Computed values

Crystal, System, Method, Remark, Result
amorphous ternary oxide containing indium and zinc in a mole ratio of 1 to 1, "O atom (bonded to 2 In and 2 Zn; 3.38 Å from the defect) at an O vacancy (charge +2; the missing O was bonded to 2 In and 1 Zn; nearest metals In at 2.1 Å, Zn at 2.2 Å, In at 2.3 Å, Zn at 2.9 Å and In at 2.9 Å)", LAK on r2SCAN geometries, "such values missed their lab check; a learned potential made the glass; the sign means little, as η is near 1", ¹⁷O quadrupole coupling constant (C_Q) 1.89 MHz
amorphous In-Ga-Zn-O (In:Ga:Zn = 4:1:1), "O atom (bonded to 2 In and 2 Ga; 3.67 Å from the defect) at an O vacancy holding one H (charge +1; as H on metal; the missing O was bonded to 3 In and 1 Zn; nearest metals In at 2.0 Å, In at 2.2 Å, Zn at 2.3 Å, In at 2.4 Å and Zn at 3.2 Å)", r2SCAN meta-GGA, such values missed their lab check; a learned potential made the glass, ¹⁷O quadrupole coupling constant (C_Q) 3.54 MHz; quadrupole asymmetry parameter η 0.23
amorphous ternary oxide containing gallium and zinc in a mole ratio of 5 to 1, "O atom (bonded to 3 Ga; to 4 Ga without the defect; 2.28 Å from the defect) at an O vacancy (charge 0; the missing O was bonded to 3 Ga; nearest metals Ga at 1.5 Å, Ga at 1.9 Å, Ga at 2.5 Å, Ga at 3.1 Å and Ga at 3.5 Å)", HSE06 on r2SCAN geometries, such values missed their lab check; a learned potential made the glass, ¹⁷O quadrupole coupling constant (C_Q) 5.17 MHz
amorphous In-Ga oxide (In:Ga = 2:1), "O atom (bonded to 2 In and 1 Ga; 2.95 Å from the defect) at an O vacancy holding two H (charge 0; as two H on metals; the missing O was bonded to 3 In and 1 Ga; nearest metals Ga at 1.9 Å, In at 2.2 Å, In at 2.3 Å, In at 2.5 Å and In at 3.4 Å)", r2SCAN meta-GGA, such values missed their lab check; a learned potential made the glass, ¹⁷O quadrupole coupling constant (C_Q) 5.15 MHz; quadrupole asymmetry parameter η 0.44
a-InGaZnO₄, "O atom (bonded to 2 Ga and 1 Zn at 1.83 to 2.15 Å), quenched, defect-free, sample ID 2", LAK on r2SCAN geometries, "such values missed their lab check; a learned potential made the glass; the sign means little, as η is near 1", ¹⁷O quadrupole coupling constant (C_Q) 3.94 MHz
amorphous ternary oxide containing gallium and zinc in a mole ratio of 1 to 2, "O atom (bonded to 1 Ga and 3 Zn; 3.92 Å from the defect) at an O vacancy holding one H (charge +1; as H on metal; the missing O was bonded to 2 Ga and 1 Zn; nearest metals Ga at 1.7 Å, Zn at 2.9 Å, Ga at 3.0 Å, Zn at 3.4 Å and Zn at 3.4 Å)", LAK on r2SCAN geometries, such values missed their lab check; a learned potential made the glass, ¹⁷O quadrupole coupling constant (C_Q) -2.55 MHz
amorphous In-Ga-Zn-O (In:Ga:Zn = 2:2:1), "O atom (of a hydroxyl; neighbours Zn at 2.01 Å (which has 4 O), In at 2.25 Å (5 O), In at 2.27 Å (6 O); H at 0.989 Å; 0.99 Å from the defect) at interstitial H (charge -1; as a hydroxyl; nearest metals Zn at 2.6 Å, In at 2.7 Å, In at 2.8 Å, In at 3.0 Å and Ga at 3.2 Å)", LAK on r2SCAN geometries, "such values missed their lab check; a learned potential made the glass; metals trap two of the electrons, and in HSE06 such forms are almost never as stable as charge +1; includes a lasting rearrangement of the glass", ¹⁷O quadrupole coupling constant (C_Q) -4.99 MHz; quadrupole asymmetry parameter η 0.33
amorphous In-Ga-Zn-O (In:Ga:Zn = 3:2:1), "O atom (bonded to 2 In and 1 Ga at 1.83 to 2.14 Å), quenched, defect-free, sample ID 1", r2SCAN meta-GGA, such values missed their lab check; a learned potential made the glass, ¹⁷O quadrupole coupling constant (C_Q) 4.85 MHz; quadrupole asymmetry parameter η 0.21
amorphous In-Ga-Zn oxide (In:Ga:Zn = 1:3:2), "O atom (bonded to 1 In and 2 Ga; 3.97 Å from the defect) at an O vacancy (charge +2; the missing O was bonded to 2 In, 1 Ga and 1 Zn; nearest metals In at 2.1 Å, Ga at 2.2 Å, Zn at 2.5 Å, Zn at 3.6 Å and In at 3.6 Å)", HSE06 on r2SCAN geometries, such values missed their lab check; a learned potential made the glass, ¹⁷O quadrupole coupling constant (C_Q) 6.13 MHz
amorphous In-Ga-Zn-O (In:Ga:Zn = 2:3:1), "O atom (bonded to 2 In and 2 Ga; 3.30 Å from the defect) at an O vacancy (charge 0; the missing O was bonded to 1 In, 1 Ga and 1 Zn; nearest metals Ga at 1.4 Å, Zn at 2.0 Å, In at 2.0 Å, In at 3.3 Å and Zn at 3.4 Å)", r2SCAN meta-GGA, such values missed their lab check; a learned potential made the glass, ¹⁷O quadrupole coupling constant (C_Q) 1.94 MHz; quadrupole asymmetry parameter η 0.46
amorphous In-Ga-Zn-O (In:Ga:Zn = 5:1:6), "O atom (bonded to 2 In and 2 Zn; 3.60 Å from the defect) at an O vacancy (charge +2; the missing O was bonded to 2 In and 1 Ga; nearest metals In at 2.2 Å, Ga at 2.5 Å, Zn at 3.2 Å, Zn at 3.3 Å and In at 3.3 Å)", LAK on r2SCAN geometries, such values missed their lab check; a learned potential made the glass; includes a lasting rearrangement of the glass, ¹⁷O quadrupole coupling constant (C_Q) 4.97 MHz
amorphous ternary oxide containing gallium and zinc in a mole ratio of 1 to 5, "O atom (bonded to 1 Ga and 2 Zn; 3.03 Å from the defect) at an O vacancy holding one H (charge +1; as H on metal; the missing O was bonded to 4 Zn; nearest metals Zn at 1.7 Å, Zn at 2.1 Å, Zn at 2.8 Å, Zn at 3.2 Å and Zn at 3.6 Å)", r2SCAN meta-GGA, such values missed their lab check; a learned potential made the glass; includes a lasting rearrangement of the glass, ¹⁷O quadrupole coupling constant (C_Q) 4.98 MHz; quadrupole asymmetry parameter η 0.32
amorphous In-Ga-Zn-O (In:Ga:Zn = 1:2:1), "O atom (bonded to 1 In and 2 Zn; 2.78 Å from the defect) at an O vacancy (charge 0; the missing O was bonded to 1 Ga and 3 Zn; nearest metals Zn at 1.5 Å, Zn at 1.6 Å, Zn at 1.6 Å, Ga at 2.7 Å and In at 3.5 Å)", LAK on r2SCAN geometries, such values missed their lab check; a learned potential made the glass, ¹⁷O quadrupole coupling constant (C_Q) 4.59 MHz
amorphous In-Ga-Zn-O (In:Ga:Zn = 2:1:1), "O atom (bonded to 4 In at 2.13 to 2.22 Å), quenched, defect-free, sample ID 4", LAK on r2SCAN geometries, such values missed their lab check; a learned potential made the glass, ¹⁷O quadrupole coupling constant (C_Q) 1.36 MHz
amorphous In-Ga oxide (In:Ga = 3:1), "O atom (bonded to 4 In at 2.10 to 2.45 Å), defect-free, quenched sample 4", r2SCAN meta-GGA, such values missed their lab check; a learned potential made the glass, ¹⁷O quadrupole coupling constant (C_Q) 4.56 MHz; quadrupole asymmetry parameter η 0.60
amorphous In-Ga-Zn-O (In:Ga:Zn = 1:4:1), "O atom (bonded to 1 In, 1 Ga and 2 Zn; 3.82 Å from the defect) at an O vacancy holding one H (charge +1; as H on metal; the missing O was bonded to 3 Ga; nearest metals Ga at 1.8 Å, Ga at 2.3 Å, Ga at 2.8 Å, Ga at 3.0 Å and Ga at 3.1 Å)", LAK on r2SCAN geometries, such values missed their lab check; a learned potential made the glass, ¹⁷O quadrupole coupling constant (C_Q) -2.72 MHz
a-Ga₂O₃, "O atom (bonded to 3 Ga; 2.98 Å from the defect) at an O vacancy (charge 0; the missing O was bonded to 3 Ga; nearest metals Ga at 1.3 Å, Ga at 1.7 Å, Ga at 2.4 Å, Ga at 3.3 Å and Ga at 3.7 Å)", LAK on r2SCAN geometries, such values missed their lab check; a learned potential made the glass, ¹⁷O quadrupole coupling constant (C_Q) 5.73 MHz
amorphous In-Ga-Zn-O (In:Ga:Zn = 3:1:1), "O atom (bonded to 2 In, 1 Ga and 1 Zn; 2.77 Å from the defect) at an O vacancy (charge 0; the missing O was bonded to 3 In and 1 Ga; nearest metals Ga at 1.6 Å, In at 1.8 Å, In at 2.4 Å, In at 2.7 Å and In at 3.4 Å)", HSE06 on r2SCAN geometries, such values missed their lab check; a learned potential made the glass, ¹⁷O quadrupole coupling constant (C_Q) 1.44 MHz
amorphous In-Ga-Zn oxide (In:Ga:Zn = 5:1:3), "O atom (bonded to 1 In and 3 Zn at 1.96 to 2.20 Å), defect-free, quenched sample 4", r2SCAN meta-GGA, "such values missed their lab check; a learned potential made the glass; the sign means little, as η is near 1", ¹⁷O quadrupole coupling constant (C_Q) -2.16 MHz; quadrupole asymmetry parameter η 1
a-In₂O₃, "O atom (bonded to 4 In at 2.18 to 2.26 Å), quenched, defect-free, sample ID 1", r2SCAN meta-GGA, "such values missed their lab check; a learned potential made the glass; the sign means little, as η is near 1", ¹⁷O quadrupole coupling constant (C_Q) 1.75 MHz; quadrupole asymmetry parameter η 0.99
amorphous In-Ga-Zn oxide (In:Ga:Zn = 3:1:2), "O atom (neighbours Zn at 1.94 Å (which has 3 O), Zn at 1.97 Å (4 O), Zn at 1.99 Å (4 O), Zn at 2.00 Å (4 O); 3.18 Å from the defect) at an O vacancy (charge 0; the missing O was bonded to 1 In, 1 Ga and 2 Zn; nearest metals Ga at 1.8 Å, Zn at 1.9 Å, Zn at 2.4 Å, In at 2.5 Å and In at 3.4 Å)", HSE06 on r2SCAN geometries, such values missed their lab check; a learned potential made the glass, ¹⁷O quadrupole coupling constant (C_Q) -1.38 MHz; quadrupole asymmetry parameter η 0.61
amorphous In-Ga-Zn-O (In:Ga:Zn = 4:2:3), "O atom (neighbours Zn at 1.88 Å (which has 4 O), Zn at 1.90 Å (4 O), Zn at 1.95 Å (4 O); 2.34 Å from the defect) at interstitial H (charge -1; as H on metal; nearest metals Ga at 1.6 Å, Zn at 2.0 Å, In at 2.7 Å, Zn at 3.0 Å and Zn at 3.3 Å)", HSE06 on r2SCAN geometries, such values missed their lab check; a learned potential made the glass; usually not the lowest form at this charge, ¹⁷O quadrupole coupling constant (C_Q) -4.02 MHz; quadrupole asymmetry parameter η 0.81
amorphous ternary oxide containing indium and gallium in a mole ratio of 1 to 1, "O atom (bonded to 2 In and 1 Ga; to 3 In and 1 Ga without the defect; 2.76 Å from the defect) at an O vacancy (charge 0; the missing O was bonded to 2 In and 1 Ga; nearest metals In at 1.6 Å, In at 1.8 Å, Ga at 2.2 Å, Ga at 3.6 Å and Ga at 3.7 Å)", LAK on r2SCAN geometries, such values missed their lab check; a learned potential made the glass, ¹⁷O quadrupole coupling constant (C_Q) 4.56 MHz
amorphous In-Ga-Zn oxide (In:Ga:Zn = 1:3:6), "O atom (bonded to 1 Ga and 3 Zn at 1.83 to 2.25 Å), defect-free, quenched sample 1", r2SCAN with semicore states, such values missed their lab check; a learned potential made the glass, ¹⁷O quadrupole coupling constant (C_Q) 2.65 MHz
amorphous In-Ga-Zn-O (In:Ga:Zn = 10:1:1), "O atom (bonded to 4 In; 2.65 Å from the defect) at interstitial H (charge -1; as H on metal; nearest metals In at 1.8 Å, In at 2.0 Å, Ga at 3.2 Å, In at 3.3 Å and Zn at 3.5 Å)", HSE06 on r2SCAN geometries, such values missed their lab check; a learned potential made the glass; usually not the lowest form at this charge, ¹⁷O quadrupole coupling constant (C_Q) 3.42 MHz
amorphous In-Ga-Zn-O (In:Ga:Zn = 1:1:4), "O atom (bonded to 1 In, 1 Ga and 2 Zn; 2.90 Å from the defect) at interstitial H (charge +1; as a hydroxyl; nearest metals Zn at 2.3 Å, Ga at 2.5 Å, Zn at 2.5 Å, In at 2.6 Å and Zn at 2.9 Å)", LAK on r2SCAN geometries, such values missed their lab check; a learned potential made the glass; includes a lasting rearrangement of the glass, ¹⁷O quadrupole coupling constant (C_Q) -3.16 MHz